First-principles data

Within r2SCAN+U, Mg₂VO₃ (C2/m, #12) is found to have a volume of 10 Å³/atom.
BPH₂ (P3m1, #156) was studied in r2SCAN+rVV10, where its formation energy equals -0.3 eV/atom.
Within r2SCAN+U, LiNiCr(PO₄)₂ (Cm, #8) is found to have a computed least direct gap of 3.16 eV.
Cs₃YBi₂ (Ibam, #72) (temperature: 300) was studied in Boltzmann equation in PET-MAD, on a structure that the potential relaxed and DFT didn't, where its mean lattice thermal conductivity at 300 K by the Boltzmann equation in a learned potential equals 0.32 W/(m K), its lattice thermal conductivity in its best direction at 300 K by the Boltzmann equation in a learned potential equals 0.55 W/(m K), its lattice thermal conductivity in its worst direction at 300 K by the Boltzmann equation in a learned potential equals 0.19 W/(m K), its ratio of the best direction's lattice thermal conductivity to the worst's at 300 K by the Boltzmann equation in a learned potential equals 2.81, its mean lattice thermal conductivity with one isotope of each element at 300 K by the Boltzmann equation in a learned potential equals 0.32 W/(m K) and its mean width of the phonons, as a share of their frequency, at 300 K by the Boltzmann equation in a learned potential equals 5.07 %.
KCo₂Ge₂ (I4/mmm, #139) was studied in r2SCAN meta-GGA, where its largest atomic moment equals 0.73 μB, its magnetisation equals 0.00 T, its size of the spin polarisation at Fermi level equals 0.00 % and its lead of parallel spins over the best other order equals -5 meV per magnetic atom.
Sc4GeS3 (Pmmm) was studied in r2SCAN meta-GGA, where its formation energy equals -1.8 eV/atom.
Tl₂CdSnS₄ (I4̄2m, #121) was studied in r2SCAN meta-GGA, where its volume equals 26 Å³/atom.
Within r2SCAN meta-GGA, LiAl₅S₈ (I4̄m2, #119) is found to have a reflectance at 58.4 nm by TDDFT of 7 %, a reflectance at 30.4 nm by TDDFT of 0.18 %, a depth of absorption at 58.4 nm by TDDFT of 25.1 nm and a depth of absorption at 30.4 nm by TDDFT of 464.6 nm.
Within r2SCAN+rVV10, the Ti₃Ru₃AsP₂ (112̄0) surface (P6̄2m, #189) is found to have a surface energy of 2.3 J/m2.
Hg₅Se₄S (R3m, #160) was studied in r2SCAN+rVV10, where its formation energy equals -0.2 eV/atom.
Within r2SCAN+DMFT at 600 K with a fixed double counting, Mn2GeN3 (Cmc21) (double counting: fixed, bands: r2scan, kelvin: 600) is found to have a resistivity's change with a tenth of the assumed scattering rate of 3 %, a paramagnet's power factor at 600 K by DMFT of 0.8 μW/(cm K²) and a paramagnet's electronic thermal conductivity at 600 K by DMFT of 2.9 W/(m K).
C15 ZrFe₂ was studied in phonons alone in PBEsol, with the spins held in order, at 300 K, where its phonon-limited resistivity at 300 K equals 25.84 μΩ cm and its phonon-limited mean free path of electrons at 300 K equals 5.8 nm.
CrH₃ (R3̄c, #167) was studied in r2SCAN meta-GGA, where its magnetic moment equals 0.0 μB/atom.
MgMnV(BO₃)₂ (Pnn2, #34) was studied in r2SCAN meta-GGA, where its formation energy equals -2.5 eV/atom.
BaCdSiS₄ (Ama2, #40) was studied in r2SCAN+rVV10, where its hydrostatic piezoelectric coefficient equals 2.0 pC/N, its least principal strain coefficient in a field along the polar axis equals -4.6 pC/N, its largest piezoelectric shear coefficient equals 14.9 pC/N and its largest coupling of a shear thickness vibration equals 5.2 %.
Within r2SCAN+rVV10, the (100) surface of CoO(OH) (Pnma) (no spin) is found to have an ionization potential of 4.3 eV.
Within DFT (PBEsol), Zr2InC MAX phase (P63/mmc) is found to have a shear modulus of 89 GPa and a Young's modulus of 217 GPa.
Within r2SCAN meta-GGA, Rh₂Ir (P6₃/mmc, #194) is found to have a magnetic moment of 0.0 μB/atom.
CaCdSiS4 (Ama2) was studied in r2SCAN+rVV10, where its formation energy equals -1.3 eV/atom.
ZnIn₂SiAs₄ (I4̄, #82) was studied in HSE06 hybrid DFT, where its formation energy equals -0.3 eV/atom.
Sr3MgZn2Mn2Pt4O18 (C2/m) (temperature: 300) was studied in Boltzmann equation in PET-OMat, on a structure that the potential relaxed and DFT didn't, where its share of the lattice thermal conductivity that is tunnelling between modes at 300 K by the Boltzmann equation in a learned potential equals 7.07 %, its share of the heat-carrying phonons' scattering that is by four-phonon collisions at 300 K by the Boltzmann equation in a learned potential equals 5.7 %, its free path beyond which half of the heat is carried at 300 K by the Boltzmann equation in a learned potential equals 18.6 nm, its lattice thermal conductivity along a at 300 K by the Boltzmann equation in a learned potential equals 6.51 W/(m K), its lattice thermal conductivity along b at 300 K by the Boltzmann equation in a learned potential equals 6.89 W/(m K) and its lattice thermal conductivity along c at 300 K by the Boltzmann equation in a learned potential equals 1.96 W/(m K).
Within HSE06 hybrid DFT, Be2AlSi3O5N3 (Pm) is found to have a computed least direct gap of 5.15 eV.
Within r2SCAN+U, KNi₂CoO₆ (P1, #1) is found to have a formation energy of -1.0 eV/atom.
Within r2SCAN+rVV10, Bi₂SeS₂ (R3̄m, #166) is found to have a density of 6.86 g/cm³, an energy above competing phases of 42 meV/atom and a cohesive energy of 3.20 eV/atom.